First-principles data

According to DFT-r2SCAN, wurtzite ZnS in P63mc has a density of 4.13 g/cm3, an energy above the convex hull of competing phases of -598 meV/atom and a cohesion energy of 3.18 eV atom⁻¹. Experimentally, it has a density of 4.09 g/cm³ (wurtzite 2H, X-ray density). Experimentally, ZnS (phase not stated) has a cohesive energy of 3.18 eV per atom (heats of formation).
According to r²SCAN+rVV10, RuTeSe in P2_13 has a density of 8.61 g/cm3, an energy above the convex hull of competing phases of 12 meV/atom and a cohesion energy of 4.44 eV atom⁻¹.
At the r²SCAN+U level, CuMnPt2O6 in Cmmm shows a density of 9.06 g/cm3 and an energy above the convex hull of competing phases of 8 meV/atom.
According to DFT-r2SCAN, MoMgYLiN4 in Pc has a density of 4.14 g/cm3 and a cohesion energy of 5.13 eV atom⁻¹.
At the r²SCAN+D4 level, WSeS in P-3m1 shows a density of 8.37 g/cm3 and an energy above the convex hull of competing phases of 11 meV/atom.
According to DFT-r2SCAN, Be2GeO4 in Pc has a density of 3.93 g/cm3 and a cohesion energy of 5.66 eV atom⁻¹. Experiment gives Be2GeO4 (R-3) a density of 3.868 g/cm³.
At the r²SCAN+rVV10 level, PtMg in Pm-3m (non-spin-polarized) shows a density of 11.94 g/cm3, a cohesion energy of 4.82 eV atom⁻¹ and a N(E_F) of 0.456 per eV per atom.
At the r²SCAN+rVV10 level, GaN in P4/nmm shows a density of 5.77 g/cm3, an energy above the convex hull of competing phases of 792 meV/atom and a cohesion energy of 3.83 eV atom⁻¹. As measured, GaN (P63mc) has a cohesive energy of 206 kcal/mol (four-coordinate structure). As measured, GaN (wurtzite, P63mc) has a density of 6.1 g/cm³ (300 K).
At the r²SCAN+rVV10 level, Al3CaNOF12 in R3m shows a density of 2.38 g/cm3, an energy above the convex hull of competing phases of 40 meV/atom and a cohesion energy of 5.13 eV atom⁻¹.
According to BEEF-vdW, InHg2Ag2AsSe6 in Cm has a density of 5.99 g/cm3 and an energy above the convex hull of competing phases of 36 meV/atom.
According to DFT-r2SCAN, Cu4MgSb2 in P4/mmm has a density of 7.19 g/cm3, an energy above the convex hull of competing phases of 200 meV/atom, a cohesion energy of 3.14 eV atom⁻¹ and a N(E_F) of 0.17 per eV per atom.
At the r²SCAN+U level, CuYO2 in P2/c shows a density of 5.29 g/cm3 and an energy above the convex hull of competing phases of 35 meV/atom.
At the DFT-r2SCAN level, CrTiSi4 in F222 shows a density of 4.55 g/cm3, an energy above the convex hull of competing phases of 93 meV/atom, a cohesion energy of 4.79 eV atom⁻¹ and a N(E_F) of 0.48 per eV per atom.
At the DFT-r2SCAN level, Sn4Si25 in I-4 (non-spin-polarized) shows a density of 3.12 g/cm3, a cohesion energy of 4.36 eV atom⁻¹ and a N(E_F) of 0.052 per eV per atom.
At the DFT-r2SCAN level, Re3MoSi4 in R3 shows a density of 11.61 g/cm3, an energy above the convex hull of competing phases of 65 meV/atom, a cohesion energy of 6.17 eV atom⁻¹ and a N(E_F) of 0.61 per eV per atom.
According to DFT-r2SCAN, C-type Sm2O3 has a density of 7.09 g/cm3 and an energy above the convex hull of competing phases of -485 meV/atom. In experiments on Sm2O3 (Ia-3), the density is 7.255 g/cm³ (cubic).